Simulation summary

DFT-r2SCAN gives Hg substituting for Ga in MnGa4 [R-3m] (1 in 24) an electronic density of states near the Fermi level (within about 0.4 eV) of 0.232 states/eV per atom, a total spin magnetic moment of the cell of 0.000 μB and a maximum site-projected spin moment of 1.780 μB.
DFT-HSE06 predicts that a substitutional Re impurity at the Bi site (Re_{Bi}) in bismuth oxyselenide [I4/mmm, tetragonal] (on 1 of 18 sublattice sites) (remark: doubtful: the result may have an error that comes from the set-up or the analysis) has a maximum site-projected spin moment of 1.092 μB.
DFT-r2SCAN predicts that Cd2ZnHg3S5Te [P1, triclinic] has a calculated electronic band gap of 0.64 eV.
DFT-PBEsol gives a substitutional Zr impurity at the Mn site (Zr_{Mn}) in D019 Mn3Ga (on 1 of 18 sublattice sites) (remark: not the ground state) an electronic density of states near the Fermi level (within about 0.4 eV) of 1.214 states/eV per atom, an electron spin polarization in an energy window around EF of 30.01 %, a total spin magnetic moment of the cell of 24.21 μB and a maximum site-projected spin moment of 1.670 μB.
PET-OMat-S (machine-learned potential) gives BaSrNiH4 [Cmcm, orthorhombic] a vt (polycrystal) of 1.984 km/s and a θD from the mean sound velocity of 260.1 K.
DFT-r2SCAN gives a (101) slab of PrFe2Si2 [I4/mmm, tetragonal] (3.6 Å thick) a surface energy σ of 1.93 J m⁻².
DFT-HSE06 predicts that a (100) slab of In4PAs3 [Pmn2_1, orthorhombic] (10.7 Å thick) has a surface energy σ of 0.59 J m⁻².
DFT-PBEsol gives a (100) slab of B5N4P [I-4, tetragonal] (9.0 Å thick) an ionization energy of 5.20 eV.